Relaxed structures from a DFT study of these cases, among others:
- the reaction HF(g) → HF(surface, split or whole) on a rearranged form of α-cristobalite SiO2(101) with NH2, after adsorbing 0.6 HF per nm²
- the removal of one surface atom as H2O(g) on a rearranged form of α-cristobalite SiO2(101) with NH2, after adsorbing 0.6 HF per nm²
- the reaction HF(g) → HF(surface, split or whole) on a rearranged form of α-cristobalite SiO2(101) with NH2, after adsorbing 1.2 HF per nm²
- the removal of one surface atom as H2O(g) on a rearranged form of α-cristobalite SiO2(101) with NH2, after adsorbing 1.2 HF per nm²
- the reaction HF(g) → HF(surface, split or whole) on a rearranged form of α-cristobalite SiO2(101) with NH2, after adsorbing 2.5 HF per nm²
- the removal of one surface atom as H2O(g) on a rearranged form of α-cristobalite SiO2(101) with NH2, after adsorbing 2.5 HF per nm²
- the reaction HF(g) → HF(surface, split or whole) on a rearranged form of α-cristobalite SiO2(101) with NH2, after adsorbing 3.7 HF per nm²
- the removal of one surface atom as H2O(g) on a rearranged form of α-cristobalite SiO2(101) with NH2, after adsorbing 3.7 HF per nm²

They can include metastable forms and reference structures, such as a clean host or a free molecule. Learned potentials proposed many of the starting structures, and made any amorphous part.

The surface at one coverage (FH25N8O56Si32), relaxed in r2SCAN+rVV10 with the first 40 atoms held:
122
Lattice="12.8567 0 0 -2.0524 12.6918 0 0 0 29" pbc="T T F"
H 7.08 2.814 2
H 3.353 5.987 2
H -0.375 9.16 2
H 8.755 12.333 2
H 1.73 0.184 2.474
H 10.859 3.357 2.474
H 7.132 6.53 2.474
H 3.405 9.703 2.474
O 5.86 1.102 3.332
O 2.133 4.275 3.332
O 11.262 7.448 3.332
O 7.535 10.621 3.332
Si 6.589 2.542 3.355
Si 2.862 5.715 3.355
Si -0.866 8.888 3.355
Si 8.264 12.061 3.355
Si 2.254 0.295 3.843
O 9.267 0.518 3.774
Si 11.383 3.467 3.843
O 5.539 3.691 3.774
Si 7.656 6.64 3.843
O 1.812 6.864 3.774
Si 3.929 9.813 3.843
O 10.941 10.037 3.774
O 0 2.816 3.898
O 9.129 5.989 3.898
O 5.402 9.162 3.898
O 1.675 12.335 3.898
Si 5.232 0.017 4.345
O 2.383 1.84 4.29
Si 1.505 3.19 4.345
O 11.512 5.013 4.29
Si 10.634 6.363 4.345
O 7.785 8.186 4.29
Si 6.907 9.536 4.345
O 4.058 11.358 4.29
O 7.806 2.577 4.414
O 4.078 5.75 4.414
O 0.351 8.923 4.414
O 9.481 12.096 4.414
Si 9.104 1.716 4.846
Si 5.375 4.891 4.848
Si 1.651 8.066 4.847
Si 10.779 11.238 4.848
O 10.404 2.677 4.864
O 6.682 5.843 4.864
O 2.953 9.021 4.862
O -0.775 12.194 4.862
O 5.266 0.657 5.825
O 1.544 3.818 5.828
O 10.643 6.969 5.85
O 6.938 10.175 5.823
O 8.922 1.109 6.333
O 5.181 4.312 6.346
O 1.472 7.492 6.346
O 10.596 10.657 6.343
Si 4.632 0.426 7.286
O 0.094 2.192 7.302
Si 0.9 3.598 7.286
O 9.222 5.349 7.347
Si 10.045 6.753 7.333
O 5.54 8.515 7.302
Si 6.312 9.941 7.285
O 1.79 11.704 7.292
O 3.595 1.613 7.635
O -0.119 4.806 7.612
O 5.253 11.112 7.631
O 9.035 7.943 7.734
Si 8.976 1.669 7.849
O 8.086 3.022 7.917
Si 5.227 4.884 7.86
Si 1.545 8.077 7.855
Si 10.66 11.233 7.857
O 4.377 6.248 7.962
O 0.668 9.427 7.957
O 9.789 12.59 7.95
O 10.468 2.054 8.319
Si 8.206 4.569 8.317
O 6.743 5.229 8.312
O 3.051 8.438 8.313
O -0.691 11.6 8.313
O 5.81 0.441 8.391
Si 11.975 1.458 8.371
O 2.074 3.61 8.395
O 11.218 6.719 8.441
Si 4.543 7.811 8.371
O 7.496 9.99 8.378
Si 0.806 10.99 8.367
O 8.366 0.556 8.85
Si 3.375 2.724 8.792
Si -0.285 5.898 8.801
Si 8.781 9.106 8.837
Si 5.047 12.228 8.786
O 4.625 3.764 8.86
O 0.947 6.954 8.852
O 10.062 10.113 8.853
F 8.765 4.672 9.8
N -0.265 1.796 9.924
N 5.18 8.133 9.921
N 1.436 11.33 9.917
H 0.739 1.729 10.073
H 6.181 7.99 10.056
H 2.437 11.219 10.063
N 4.767 11.414 10.25
H 3.326 0.92 10.287
N 3.107 1.913 10.26
H -0.528 4.141 10.318
N -0.373 5.147 10.327
N 8.402 8.43 10.342
H 5.002 10.425 10.287
H 12.094 1.429 10.723
H 4.671 7.779 10.719
H 0.927 10.981 10.716
H 9.014 7.731 10.784
H 0.39 5.355 10.954
H 8.119 9.095 11.05
H 3.319 2.359 11.138
H 4.933 11.869 11.133
H 10.725 5.963 11.353
H 9.251 5.63 11.948
N 9.95 6.36 11.885
H 10.292 6.53 12.824

The surface at one coverage (F2H26N8O56Si32), relaxed in r2SCAN+rVV10 with the first 40 atoms held:
124
Lattice="12.8567 0 0 -2.0524 12.6918 0 0 0 29" pbc="T T F"
H 7.08 2.814 2
H 3.353 5.987 2
H -0.375 9.16 2
H 8.755 12.333 2
H 1.73 0.184 2.474
H 10.859 3.357 2.474
H 7.132 6.53 2.474
H 3.405 9.703 2.474
O 5.86 1.102 3.332
O 2.133 4.275 3.332
O 11.262 7.448 3.332
O 7.535 10.621 3.332
Si 6.589 2.542 3.355
Si 2.862 5.715 3.355
Si -0.866 8.888 3.355
Si 8.264 12.061 3.355
Si 2.254 0.295 3.843
O 9.267 0.518 3.774
Si 11.383 3.467 3.843
O 5.539 3.691 3.774
Si 7.656 6.64 3.843
O 1.812 6.864 3.774
Si 3.929 9.813 3.843
O 10.941 10.037 3.774
O 0 2.816 3.898
O 9.129 5.989 3.898
O 5.402 9.162 3.898
O 1.675 12.335 3.898
Si 5.232 0.017 4.345
O 2.383 1.84 4.29
Si 1.505 3.19 4.345
O 11.512 5.013 4.29
Si 10.634 6.363 4.345
O 7.785 8.186 4.29
Si 6.907 9.536 4.345
O 4.058 11.358 4.29
O 7.806 2.577 4.414
O 4.078 5.75 4.414
O 0.351 8.923 4.414
O 9.481 12.096 4.414
Si 9.103 1.719 4.847
Si 5.379 4.891 4.843
Si 1.648 8.065 4.847
Si 10.781 11.237 4.843
O 10.409 2.671 4.863
O 6.677 5.851 4.863
O 2.954 9.017 4.863
O -0.777 12.197 4.863
O 5.269 0.653 5.822
O 1.521 3.806 5.845
O 10.671 7 5.822
O 6.924 10.151 5.846
O 8.91 1.136 6.341
O 5.205 4.285 6.33
O 1.456 7.482 6.341
O 10.608 10.631 6.33
Si 4.646 0.425 7.287
O 0.116 2.18 7.343
Si 0.931 3.586 7.332
O 9.27 5.35 7.308
Si 10.048 6.772 7.286
O 5.518 8.526 7.341
Si 6.333 9.932 7.332
O 1.814 11.696 7.307
O 3.601 1.609 7.623
O 9.002 7.955 7.622
O -0.082 4.77 7.74
O 5.321 11.116 7.74
Si 5.277 4.867 7.836
Si 10.679 11.213 7.837
Si 8.967 1.717 7.852
O 8.108 3.078 7.947
O 4.374 6.209 7.901
Si 1.513 8.063 7.852
O 0.654 9.424 7.948
O 9.776 12.555 7.902
Si 11.943 1.41 8.306
O 10.486 2.08 8.283
O 6.772 5.264 8.29
Si 4.489 7.756 8.306
O 3.032 8.426 8.283
O -0.683 11.609 8.291
O 5.832 0.471 8.375
O 2.11 3.556 8.433
Si 8.267 4.638 8.367
O 11.236 6.821 8.373
O 7.511 9.901 8.434
Si 0.813 10.984 8.368
Si 3.445 2.711 8.804
O 4.689 3.755 8.846
Si -0.344 5.932 8.843
Si 8.847 9.056 8.804
O 10.091 10.101 8.846
Si 5.059 12.277 8.843
O 8.389 0.598 8.857
O 0.935 6.944 8.857
F 12.491 1.51 9.792
F 5.038 7.855 9.791
N 8.878 4.959 9.925
N 1.424 11.305 9.925
H 9.879 4.836 10.072
H 2.426 11.182 10.071
H 3.239 0.952 10.328
N 3.342 1.964 10.328
N -0.73 5.26 10.346
H 8.642 7.296 10.328
N 8.746 8.307 10.328
N 4.676 11.603 10.347
H 8.364 4.599 10.717
H 0.911 10.946 10.717
H -0.128 4.552 10.789
H 5.277 10.894 10.788
H 4.04 2.235 11.006
H 9.443 8.578 11.005
H 11.847 5.927 11.054
H 4.399 12.269 11.056
H 1.55 2.766 11.337
H 6.953 9.105 11.339
N 0.791 3.178 11.879
N 6.192 9.517 11.88
H 0.086 2.455 11.967
H 5.487 8.795 11.965
H 1.153 3.359 12.807
H 6.553 9.695 12.81

The surface at one coverage (F4H28N8O56Si32), relaxed in r2SCAN+rVV10 with the first 40 atoms held:
128
Lattice="12.8567 0 0 -2.0524 12.6918 0 0 0 29" pbc="T T F"
H 7.08 2.814 2
H 3.353 5.987 2
H -0.375 9.16 2
H 8.755 12.333 2
H 1.73 0.184 2.474
H 10.859 3.357 2.474
H 7.132 6.53 2.474
H 3.405 9.703 2.474
O 5.86 1.102 3.332
O 2.133 4.275 3.332
O 11.262 7.448 3.332
O 7.535 10.621 3.332
Si 6.589 2.542 3.355
Si 2.862 5.715 3.355
Si -0.866 8.888 3.355
Si 8.264 12.061 3.355
Si 2.254 0.295 3.843
O 9.267 0.518 3.774
Si 11.383 3.467 3.843
O 5.539 3.691 3.774
Si 7.656 6.64 3.843
O 1.812 6.864 3.774
Si 3.929 9.813 3.843
O 10.941 10.037 3.774
O 0 2.816 3.898
O 9.129 5.989 3.898
O 5.402 9.162 3.898
O 1.675 12.335 3.898
Si 5.232 0.017 4.345
O 2.383 1.84 4.29
Si 1.505 3.19 4.345
O 11.512 5.013 4.29
Si 10.634 6.363 4.345
O 7.785 8.186 4.29
Si 6.907 9.536 4.345
O 4.058 11.358 4.29
O 7.806 2.577 4.414
O 4.078 5.75 4.414
O 0.351 8.923 4.414
O 9.481 12.096 4.414
Si 9.104 1.719 4.846
Si 5.377 4.892 4.846
Si 1.65 8.065 4.846
Si 10.779 11.238 4.846
O 10.408 2.673 4.863
O 6.681 5.846 4.863
O 2.953 9.019 4.863
O -0.774 12.192 4.863
O 5.26 0.649 5.835
O 1.533 3.822 5.834
O 10.662 6.995 5.835
O 6.935 10.168 5.834
O 8.907 1.117 6.329
O 5.18 4.29 6.329
O 1.453 7.463 6.329
O 10.582 10.635 6.329
Si 4.653 0.389 7.304
O 0.169 2.144 7.306
Si 0.926 3.562 7.304
O 9.298 5.317 7.307
Si 10.055 6.734 7.304
O 5.571 8.49 7.306
Si 6.328 9.908 7.304
O 1.843 11.663 7.307
O 3.645 1.593 7.693
O -0.082 4.766 7.692
O 9.048 7.939 7.693
O 5.321 11.112 7.692
Si 9.488 1.341 7.823
Si 5.761 4.514 7.823
Si 2.034 7.687 7.823
Si -1.694 10.86 7.823
O 10.933 0.652 7.987
O 7.205 3.824 7.987
O 3.479 6.997 7.987
O -0.249 10.17 7.987
O 9.624 2.9 8.182
O 5.897 6.073 8.181
O 2.17 9.246 8.181
O -1.558 12.419 8.181
O 5.841 0.418 8.409
Si 12.451 1.065 8.387
O 2.114 3.591 8.409
Si 8.722 4.238 8.389
O 11.243 6.764 8.41
Si 4.996 7.411 8.387
O 7.516 9.937 8.409
Si 1.268 10.584 8.388
O 8.454 0.598 8.834
Si 3.462 2.785 8.756
O 4.727 3.771 8.833
Si -0.266 5.958 8.756
O 0.999 6.944 8.833
Si 8.864 9.131 8.756
O 10.129 10.117 8.833
Si 5.137 12.304 8.756
N 12.512 1.612 9.978
N 8.781 4.785 9.979
N 5.056 7.959 9.978
N 1.327 11.13 9.979
F 3.28 2.179 10.205
F -0.447 5.351 10.205
F 8.682 8.524 10.205
F 4.955 11.697 10.205
H 0.426 2.17 10.313
H 9.549 5.346 10.315
H 5.827 8.517 10.313
H 2.098 11.687 10.316
H 11.638 1.81 10.485
H 7.906 4.981 10.486
H 4.182 8.156 10.485
H 0.453 11.327 10.486
H 9.473 2.891 11.007
H 5.74 6.068 11.008
H 2.015 9.233 11.006
H -1.714 12.413 11.006
H 9.25 1.276 11.053
H 5.517 4.454 11.05
H 1.796 7.618 11.058
H 10.921 10.798 11.056
N 9.882 2.016 11.339
N 6.147 5.194 11.339
N 2.426 8.362 11.34
N -1.305 11.54 11.34
H 9.867 2.042 12.351
H 6.129 5.218 12.351
H 2.413 8.392 12.352
H -1.321 11.569 12.352

The surface at one coverage (F6H30N8O56Si32), relaxed in r2SCAN+rVV10 with the first 40 atoms held:
132
Lattice="12.8567 0 0 -2.0524 12.6918 0 0 0 29" pbc="T T F"
H 7.08 2.814 2
H 3.353 5.987 2
H -0.375 9.16 2
H 8.755 12.333 2
H 1.73 0.184 2.474
H 10.859 3.357 2.474
H 7.132 6.53 2.474
H 3.405 9.703 2.474
O 5.86 1.102 3.332
O 2.133 4.275 3.332
O 11.262 7.448 3.332
O 7.535 10.621 3.332
Si 6.589 2.542 3.355
Si 2.862 5.715 3.355
Si -0.866 8.888 3.355
Si 8.264 12.061 3.355
Si 2.254 0.295 3.843
O 9.267 0.518 3.774
Si 11.383 3.467 3.843
O 5.539 3.691 3.774
Si 7.656 6.64 3.843
O 1.812 6.864 3.774
Si 3.929 9.813 3.843
O 10.941 10.037 3.774
O 0 2.816 3.898
O 9.129 5.989 3.898
O 5.402 9.162 3.898
O 1.675 12.335 3.898
Si 5.232 0.017 4.345
O 2.383 1.84 4.29
Si 1.505 3.19 4.345
O 11.512 5.013 4.29
Si 10.634 6.363 4.345
O 7.785 8.186 4.29
Si 6.907 9.536 4.345
O 4.058 11.358 4.29
O 7.806 2.577 4.414
O 4.078 5.75 4.414
O 0.351 8.923 4.414
O 9.481 12.096 4.414
Si 9.102 1.719 4.843
Si 5.373 4.89 4.84
Si 1.65 8.067 4.839
O 10.403 2.677 4.865
O 6.678 5.848 4.867
O 2.958 9.014 4.868
Si 10.781 11.24 4.851
O -0.773 12.191 4.863
O 5.262 0.659 5.821
O 1.56 3.805 5.839
O 10.676 6.99 5.836
O 6.933 10.154 5.842
O 8.897 1.108 6.321
O 5.148 4.297 6.318
O 1.447 7.477 6.329
O 10.589 10.663 6.348
Si 4.644 0.498 7.311
O 0.155 2.136 7.294
Si 1.019 3.503 7.33
Si 10.142 6.719 7.328
O 5.699 8.407 7.342
Si 6.39 9.871 7.331
O 1.815 11.759 7.338
O 9.404 5.292 7.378
O 3.709 1.73 7.678
O 0.008 4.728 7.718
O 9.096 7.877 7.746
Si 9.528 1.251 7.801
O 7.312 3.784 7.766
Si 5.807 4.362 7.783
Si 2.068 7.688 7.802
Si -1.644 10.84 7.835
O 5.321 10.999 7.761
O 10.985 0.581 7.877
O 3.527 6.997 7.899
O -0.18 10.178 7.917
O 9.665 2.8 8.241
O 2.218 9.241 8.196
Si 8.78 4.15 8.338
O 5.9 5.924 8.271
Si 5.054 7.286 8.295
O -1.538 12.381 8.292
O 5.904 0.425 8.351
Si 12.474 1.042 8.368
O 11.358 6.769 8.395
O 7.607 9.927 8.396
Si 1.33 10.601 8.358
O 2.155 3.489 8.455
O 8.519 0.484 8.816
O 4.952 3.532 8.845
Si -0.172 5.929 8.76
O 1.095 6.921 8.85
Si 8.932 9.101 8.78
O 10.223 10.042 8.847
Si 5.139 12.262 8.751
Si 3.495 2.739 9.061
F 5.108 7.842 9.782
N 12.482 1.67 9.943
F 3.409 1.399 10.011
N 8.72 4.654 9.978
N 1.458 11.102 9.974
H -0.159 2.651 10.061
H 1.546 12.095 10.148
F -0.378 5.336 10.215
H 9.072 5.578 10.195
F 8.719 8.489 10.226
F 4.934 11.72 10.225
F 3.334 3.617 10.521
H 9.133 3.955 10.615
H 2.074 10.58 10.578
H 0.102 1.121 10.668
H 5.364 4.213 10.665
H 7.01 4.588 10.796
H 10.531 2.002 10.944
H 2.06 6.797 11.005
H 9.017 1.446 11.077
N 6.11 4.484 11.32
H 2.631 5.307 11.26
N 9.64 2.173 11.417
H -0.403 12.002 11.374
N 2.479 6.206 11.715
H 2.117 0.807 11.769
H 5.841 5.41 11.834
N 1.349 0.15 11.861
H 6.215 3.732 11.994
H 5.668 7.609 12.014
H 4.292 6.753 12.316
H 9.802 1.974 12.398
H 1.749 6.05 12.401
N 5.305 6.804 12.512
H -0.792 12.605 12.841
H 5.43 6.975 13.502

The surface at one coverage (F8H32N8O56Si32), relaxed in r2SCAN+rVV10 with the first 40 atoms held:
136
Lattice="12.8567 0 0 -2.0524 12.6918 0 0 0 29" pbc="T T F"
H 7.08 2.814 2
H 3.353 5.987 2
H -0.375 9.16 2
H 8.755 12.333 2
H 1.73 0.184 2.474
H 10.859 3.357 2.474
H 7.132 6.53 2.474
H 3.405 9.703 2.474
O 5.86 1.102 3.332
O 2.133 4.275 3.332
O 11.262 7.448 3.332
O 7.535 10.621 3.332
Si 6.589 2.542 3.355
Si 2.862 5.715 3.355
Si -0.866 8.888 3.355
Si 8.264 12.061 3.355
Si 2.254 0.295 3.843
O 9.267 0.518 3.774
Si 11.383 3.467 3.843
O 5.539 3.691 3.774
Si 7.656 6.64 3.843
O 1.812 6.864 3.774
Si 3.929 9.813 3.843
O 10.941 10.037 3.774
O 0 2.816 3.898
O 9.129 5.989 3.898
O 5.402 9.162 3.898
O 1.675 12.335 3.898
Si 5.232 0.017 4.345
O 2.383 1.84 4.29
Si 1.505 3.19 4.345
O 11.512 5.013 4.29
Si 10.634 6.363 4.345
O 7.785 8.186 4.29
Si 6.907 9.536 4.345
O 4.058 11.358 4.29
O 7.806 2.577 4.414
O 4.078 5.75 4.414
O 0.351 8.923 4.414
O 9.481 12.096 4.414
Si 9.104 1.721 4.84
Si 5.377 4.892 4.84
Si 1.648 8.067 4.84
Si 10.776 11.237 4.836
O 10.41 2.671 4.867
O 6.678 5.848 4.867
O 2.954 9.019 4.868
O -0.776 12.191 4.867
O 5.284 0.669 5.82
O 10.669 7.022 5.818
O 1.539 3.78 5.854
O 6.945 10.13 5.85
O 8.905 1.131 6.331
O 5.176 4.287 6.321
O 1.453 7.466 6.326
O 10.531 10.635 6.307
Si 4.715 0.452 7.318
O 0.286 2 7.318
O 9.382 5.314 7.276
Si 10.083 6.788 7.31
O 5.677 8.388 7.345
O 1.968 11.672 7.323
Si 1.036 3.442 7.351
Si 6.464 9.813 7.359
O 3.721 1.626 7.728
O -0.1 10.132 7.654
Si -1.62 10.657 7.75
Si 9.539 1.282 7.806
O 7.334 3.792 7.841
Si 5.823 4.354 7.791
O -0.03 4.593 7.785
Si 2.069 7.612 7.808
O 9.082 7.938 7.755
O 5.406 10.98 7.78
O 10.99 0.577 7.872
O 3.532 6.933 7.888
O 9.717 2.831 8.236
Si 12.513 0.881 8.278
Si 8.835 4.193 8.295
O 5.894 5.899 8.308
O 11.347 6.716 8.343
Si 5.049 7.267 8.3
O 2.231 9.16 8.254
Si 1.346 10.521 8.26
O -1.557 12.202 8.298
O 5.971 0.408 8.36
O 2.196 3.449 8.449
O 7.638 9.822 8.436
Si -0.215 5.868 8.746
O 8.558 0.512 8.836
O 4.972 3.464 8.82
O 1.087 6.818 8.819
O 10.455 9.73 8.779
Si 5.216 12.242 8.752
Si 3.51 2.684 9.067
Si 8.956 9.061 9.071
F 12.543 1.44 9.769
F 5.063 7.82 9.793
N 8.877 4.732 9.936
N 1.226 11.038 9.9
F 3.35 1.325 10.038
H 8.754 5.737 10.044
H 1.271 12.046 10.024
F 8.805 7.78 10.107
F -0.456 5.365 10.236
F 4.974 11.719 10.236
H 5.834 3.652 10.372
H 9.739 4.478 10.406
F 3.371 3.529 10.529
F 8.864 10.039 10.463
H 1.899 10.604 10.518
H -0.584 10.854 10.681
H 10.58 10.896 10.736
H 7.335 4.064 10.967
N 6.375 3.787 11.242
N -1.417 10.911 11.296
H 3.837 5.252 11.547
H 1.888 1.223 11.609
H 4.811 1.166 11.602
H 4.703 6.638 11.595
H 6.237 0.386 11.68
H 6.327 2.873 11.741
H 11.567 7.592 11.669
H 5.866 4.546 11.76
H 10.072 8.208 11.771
H -1.324 11.799 11.835
H -1.462 10.036 11.867
H 0.339 1.435 11.987
N 5.693 1.13 12.108
N 4.538 5.764 12.081
N 10.993 8.236 12.205
N 1.167 0.916 12.258
H 4.128 5.991 12.979
H 5.485 0.838 13.055
H 10.899 7.835 13.13
H 1.438 1.257 13.173
